First-principles data

Q: What does PBEsol give for Ga2AsBi (R3m)?
A: The N(E) within ~0.2 eV of E_F is 0.107 states/eV per atom and the energy per atom referenced to the P3m1 structure is -14.07 meV/atom.

Task: estimate the PBE result for AuInSTe (R3m).
Answer: N(E) within ~0.2 eV of E_F 0.080 states/eV per atom

Task: estimate the PBE result for AlB4N4P (R3m).
Answer: N(E) within ~0.2 eV of E_F 0.047 states/eV per atom

Q: What does r2SCAN give for TiMo (Cmmm) (applied [100]–[010] shear of +3.38%)?
A: The N(E) within ~0.2 eV of E_F is 1.114 states/eV per atom, the mean carrier speed at the Fermi energy is 4.587 10⁵ m/s, the ΔE vs. the undeformed cell is 2.897 meV/atom and the shear stress σ_s is 1.715 GPa.

Q: What does vdW-DF2 give for In2SbBi (P4mm)?
A: The N(E) within ~0.2 eV of E_F is 0.278 states/eV per atom and the mean carrier speed at the Fermi energy is 6.527 10⁵ m/s.

Q: What does r2SCAN give for IrCuAl4 (P4/mmm)?
A: The N(E) within ~0.2 eV of E_F is 0.362 states/eV per atom.

Q: What does LDA give for C15 ZrV2 (biaxially strained by -2.4% in the (001) plane)?
A: The N(E) within ~0.2 eV of E_F is 1.643 states/eV per atom, the ΔE vs. the undeformed cell is 7.085 meV/atom and the mean biaxial stress (tension positive) is -2.943 GPa.

Task: estimate the LDA result for CdHg3SeTe3 (P4/mmm).
Answer: N(E) within ~0.2 eV of E_F 0.514 states/eV per atom

Q: What does LDA give for Ga4Se3Te3 (C2/m)?
A: The N(E) within ~0.2 eV of E_F is 0.310 states/eV per atom.

Q: What does PBE give for BaPtSb (P-6m2)?
A: The N(E) within ~0.2 eV of E_F is 0.661 states/eV per atom.

Task: estimate the PBE result for YNbPdZn (Pm) (at the lattice parameters of YNbNiZn).
Answer: N(E) within ~0.2 eV of E_F 0.946 states/eV per atom and mean carrier speed at the Fermi energy 1.903 10⁵ m/s

Task: estimate the vdW-DF-cx result for NiFe7N2 (P4/mmm).
Answer: N(E) within ~0.2 eV of E_F 1.016 states/eV per atom, spin polarisation near the Fermi level -45.88 % and max. atomic spin moment m_s 2.912 μB

Task: estimate the r²SCAN+D3(BJ)-ATM+SOC result for TaNbN (P3m1).
Answer: N(E) within ~0.2 eV of E_F 0.373 states/eV per atom and mean carrier speed at the Fermi energy 6.431 10⁵ m/s

Q: What does PBEsol give for Pt2PdNiSi4 (Pm) (biaxially strained by +2.4% in the (100) plane)?
A: The N(E) within ~0.2 eV of E_F is 0.333 states/eV per atom.

Q: What does LDA give for SnCdSeTe (R3m) (on the lattice of SnGeSeTe)?
A: The N(E) within ~0.2 eV of E_F is 0.194 states/eV per atom and the mean carrier speed at the Fermi energy is 5.410 10⁵ m/s.

Task: estimate the r²SCAN+SOC result for GeZrN2 (P-6m2) (remark: doubtful).
Answer: N(E) within ~0.2 eV of E_F 0.192 states/eV per atom and mean carrier speed at the Fermi energy 2.694 10⁵ m/s